Within N12, a Si substitutional on Pt in cubic PtCu3 [Pm-3m, #221] (1/8 substitution) is found to have a density of states within about 0.4 eV of the Fermi level of 0.288 states/eV per atom.

Within r2SCAN meta-GGA, an In substitutional on Si in orthorhombic LaPdZn2Si [Imm2, #44] (doped with 11.1% indium) is found to have a density of states within about 0.4 eV of the Fermi level of 0.478 states/eV per atom.

Within HISS, a neutral native O interstitial in cubic Ti4Cu3O12 [Im-3, #204] (38 atoms/cell) is found to have a density of states within about 0.4 eV of the Fermi level of 0.277 states/eV per atom.

A N substitutional on Se (site 2 of 3) in monoclinic Y6AsSe5 [C2/m, #12] (1/15 substitution) was studied in HSEsol, where its density of states within about 0.4 eV of the Fermi level equals 0.338 states/eV per atom.

A neutral Pd-site vacancy (site 2 of 4) in tetragonal Mg2TaPd9 [P4/mmm, #123] (24 atoms/cell) was studied in r2SCAN meta-GGA, where its density of states within about 0.4 eV of the Fermi level equals 0.571 states/eV per atom.

Within DFT (PBEsol), a Ga substitutional on In (site 1 of 3) in tetragonal CoIn6 [P4/mmm, #123] (1/24 substitution) is found to have a density of states within about 0.4 eV of the Fermi level of 0.605 states/eV per atom.

Within HSE03, Ge substituting for In in Ni3InSnS2 [R-3m] (1 in 4) is found to have a density of states within about 0.4 eV of the Fermi level of 0.311 states/eV per atom.

Within r2SCAN meta-GGA, Pd5Ag [P4/mmm] is found to have a density of states within about 0.4 eV of the Fermi level of 1.373 states/eV per atom.

Within optPBE-vdW, orthorhombic Ta2NbWCo2 [Fmm2, #42] is found to have a density of states within about 0.4 eV of the Fermi level of 0.929 states/eV per atom.

Within r2SCAN meta-GGA, tetragonal Co8Cu [I4/mmm, #139] is found to have a density of states within about 0.4 eV of the Fermi level of 0.764 states/eV per atom, a spin polarisation near the Fermi level of -65.42 % and a largest spin moment on one atom of 1.904 μB.

An Ir substitutional on Co (next to 9 Co and 3 Mo) in trigonal MoRu6Co3 [P3m1, #156] (doped with 16.7% iridium) was studied in HSE06 hybrid DFT (remark: doubtful: the cell isn't fully relaxed), where its density of states within about 0.4 eV of the Fermi level equals 0.583 states/eV per atom, its spin polarisation near the Fermi level equals -2.60 %, its net spin moment of the cell equals 11.68 μB and its largest spin moment on one atom equals 2.320 μB.

Within BLYP, SrPdIn4 [Cmcm] is found to have a density of states within about 0.4 eV of the Fermi level of 0.411 states/eV per atom.